Computed values

Calculations on Si3H8 adsorbed on amorphous HfO2 with 6.7 OH per nm² (1.19 nm² cell) with rev-vdW-DF2//r2SCAN+rVV10 (remark: not checked against measurements; one patch of a glass that a learned potential made) yield an adsorption energy for molecular (undissociated) adsorption, negative if favorable of -0.65 eV.
With rev-vdW-DF2//r2SCAN+rVV10, we obtain for the reaction CoCp2 → C10H9Co* + H* (by C-H scission; CoCp2 = bis(cyclopentadienyl)cobalt) at a full inhibitor layer of (dimethylamino)trimethylsilane (bound by SiMe3(NMe2) → SiC5H14N* + ½ H2; 1.9 per nm²), less one molecule per cell, on clean (0001) surface of ruthenium (cell footprint 1.57 nm²) (remark: not checked against measurements; an unconfirmed saddle) an E_TS − E(separated reactants) of -1.08 eV, a barrier height measured from the adsorbed state of 0.26 eV and a TS energy on the inhibited surface relative to that on the uninhibited surface, each at its best site of 0.35 eV.
With transition-state theory on ωB97M-V//r2SCAN+rVV10, we obtain for the reaction MoH(C5H5)2* + H2 → MoH2(C5H5)2* + H* (with that H on an atom that held the fragment, and then MoC10H12 leaves to the gas) on Cp2MoH2-exposed amorphous SiO2 (4.1 OH·nm⁻²) carrying O-MoH(C5H5)2* from reaction with O-H*, with H2 released (1.45 nm² supercell, gas pressure 10 Pa) (remark: not checked against measurements; one patch of a glass that a learned potential made; the precursor's own reaction is doubtful; the slab has a lower form) an activation energy from the local Arrhenius slope for gaseous product desorption at 250 °C of 1.12 eV and a log10(k_des/s⁻¹) of the gaseous product at 250 °C of 7.9.
Calculations on an inhibitor layer of 2,2,6,6-tetramethyl-3,5-heptanedione (enol) (bound by Hthd → C11H19O2* + ½ H2) on TiN(100) (clean surface) (surface cell area 1.78 nm², 0.6 molecules nm⁻²) with r2SCAN+rVV10 yield a vdW surface coverage fraction of 0.31, a diameter of the largest pinhole in the layer of 7.9 Å and a mean top-atom height of the adsorbed molecules above the surface of 6.1 Å.
With transition-state theory on rev-vdW-DF2//r2SCAN+rVV10, we obtain for the reaction Ru(tmm)(CO)3 → Ru(tmm)(CO)2* + CO* (Ru(tmm)(CO)3 = tricarbonyl(trimethylenemethane)ruthenium) at a full inhibitor layer of butylamine (bound by BuNH2 → C4H10N* + ½ H2; 6.1 per nm²), less one molecule per cell, on bare Cu(111) (1.48 nm² cell, gas at 10 Pa) (remark: not checked against measurements; an unconfirmed saddle; with estimated vibrations) a log10 of the surface reaction rate constant relative to the adsorbed state, k in s⁻¹, T = 250 °C of -16.7, a log10 of the reverse rate constant in s⁻¹ at 250 °C of 11.4 and a log10 of the site-normalised forward rate (s⁻¹) at 250 °C, reverse step neglected of -27.0.
With transition-state theory on optB88-vdW//r2SCAN+rVV10, we obtain for the reaction [C6H12BO2]* + HfCl4 → Cl* + [C6H12BO2]HfCl3* at a full inhibitor layer of pinacolborane (bound by HBpin → BC6H12O2* + ½ H2; 2.7 per nm²) on clean (110) surface of tungsten (1.48 nm² supercell, gas pressure 10 Pa) (remark: not checked against measurements; from a constrained structure, not a true saddle; the top may be a constrained point on the way into the layer; with estimated vibrations) a common logarithm of the net per-site reaction rate in s⁻¹ at 150 °C, competition from other reactions ignored of -23.6, a common logarithm of the net per-site reaction rate in s⁻¹ at 250 °C, competition from other reactions ignored of -19.2 and a common logarithm of the net per-site reaction rate in s⁻¹ at 350 °C, competition from other reactions ignored of -16.3.